First-principles data

CuSn4 (Ccce) was studied in optB88-vdW, where its DOS within ~0.4 eV of EF equals 0.447 states/eV per atom.
Within HSEsol, Ba3Cd3SbAs2H3 (R3) is found to have a lowest zone-center optical phonon frequency (negative if imaginary) of 60.69 1/cm.
WHfNbO6 (P312) was studied in LDA, where its DOS within ~0.2 eV of EF equals 0.772 states/eV per atom.
Mo4InC2As (P-6m2) (on the lattice of V4InC2As) was studied in HSE06, where its DOS within ~0.2 eV of EF equals 0.428 states/eV per atom.
Within HSE06, Ir2Si (Fm-3m) is found to have a K0 of 282 GPa.
Within HSE12s, V2ZnN (P63/mmc) is found to have a DOS within ~0.2 eV of EF of 0.499 states/eV per atom.
ordered Ga0.5Al0.5P0.5Sb0.5 (Pmm2) (+3% equibiaxial strain in (010)) was studied in PET-MAD-S 1.6 (machine-learned potential), where its mean κ_lat (T = 300 K) equals 21.81 W/(m·K) and its isotopically pure lattice thermal conductivity κ_pure at 300 K, averaged over x, y and z equals 22.33 W/(m·K).
ordered Rb0.5Na0.5MgAs (P4mm) was studied in TPSS, where its average electron effective mass equals 0.14 m₀.
V3Cr7W2 (Immm) was studied in PBEsol, where its polycrystalline longitudinal elastic wave velocity vl equals 6.529 km/s, its polycrystalline transverse sound velocity equals 3.430 km/s and its elastic-constant Debye temperature TD equals 494.1 K.
Within HSE06, InGa2Si (Pmmm) is found to have a calculated energy gap of 0.00 eV.
ZnIn2SiP4 (I-42m) was studied in PBEsol, where its lowest zone-center optical phonon frequency (negative if imaginary) equals 79.75 1/cm.
ordered Cs0.5Rb0.5KSe (P4mm) was studied in r²SCAN, where its harmonic average of the effective mass of holes over crystal directions equals 1.676 m₀.
L10 AuCu (uniaxial ε_[001] = -2.4%, ε⊥ = 0) was studied in N12 (remark: doubtful), where its mean magnitude of the group velocity on the Fermi surface equals 9.892 10⁵ m/s.
Ba4CdTe5 (I4/mmm) was studied in PET-OMat-S (machine-learned potential), where its formation energy equals -1.42 eV per atom.
Within HSE06+BSE, SrPbTi2SnO8 (Cm) is found to have a binding energy E_bind of the lowest momentum-direct exciton of 0.628 eV, a photon energy of the first optically allowed exciton resonance of 3.132 eV and a refractive index at 589 nm including excitonic effects of 2.270.
Al3As2Sb (I-4m2) (at 4 gigapascals) was studied in HSE06, where its volume equals 23.6 Å³/atom.
AuInSn (P63mc) was studied in PET-OMat-S (machine-learned potential), where its volume equals 25.5 Å³/atom.
Within r²SCAN, SrLaAsS (R3m) (remark: without LO-TO splitting) is found to have a maximum zone-center phonon frequency (no LO-TO splitting) of 209 1/cm.
K2Na2GeO4 (C2/m) (constrained to the K2Na2SnO4 lattice) was studied in r²SCAN+D3(BJ), where its lowest zone-center optical phonon frequency (negative if imaginary) equals -243.2 1/cm.
Within HSE06, CoIr3Sb4Te4 (R3) (+1.2% equibiaxial strain in (0001)) is found to have a lattice strain perpendicular to the (0001) planes of -0.723 %.
BeCdSn2Bi4 (I-4) was studied in PET-OMAD-S (machine-learned potential), where its K0 equals 39 GPa.
ordered Hg0.2Zn0.8S0.2Te0.8 (R3m) (-0.5% strain applied along the [1-100] axis) was studied in HSE06, where its calculated smallest direct gap equals 0.675 eV, its strain energy per atom equals 0.124 meV per atom and its σ (uniaxial, tension positive) equals -0.282 GPa.
Within PET-OMat-S (machine-learned potential), In4P2BiSb (P3m1) is found to have a volume of 32.2 Å³/atom.
RbAlSi (P63/mmc) was studied in PET-OMAD-S (machine-learned potential), where its second-order elastic constant C44 equals 16.20 GPa, its isotropic Poisson ratio (VRH) equals 0.186, its polycrystalline longitudinal elastic wave velocity vl equals 4.936 km/s, its polycrystalline transverse sound velocity equals 3.066 km/s and its elastic-constant Debye temperature TD equals 325.1 K.
Within PBEsol+DMFT, BaVAsO6 (P312) is found to have a highest long-lived on-site d-electron moment in the paramagnetic (PM) phase of 0.000 μB and a maximum instantaneous local moment of a d shell of 1.431 μB.
Within r²SCAN+rVV10, Pd7Ir (Fm-3m) is found to have a calculated energy gap of 0.00 eV.
TiNb3Si8 (Cm) was studied in r²SCAN-L (remark: doubtful: it includes the strain energy of another functional's geometry), where its E_mix (ref. NbSi2 and TiSi2, both Cmcm) equals 3.685 meV per atom.
Within PBEsol, Cd3SeSTe (C2221) is found to have a formation energy of -0.51 eV per atom.
Within optB86b-vdW, hexagonal dipalladium silicide is found to have a DOS within ~0.2 eV of EF of 0.205 states/eV per atom.
K2HfCl2I4 (C2/m) (+2.4% strain applied along the [001] axis) was studied in HSE06, where its calculated energy gap equals 3.05 eV.
Within SCAN+rVV10, Gd2BiO2 (I4/mmm) is found to have a total magnetic moment per atom of 2.80 μ_B/atom.
Within MACE-MPA-0 (machine-learned potential), HfNi2P2 (P-3m1) is found to have a formation energy of -0.90 eV per atom.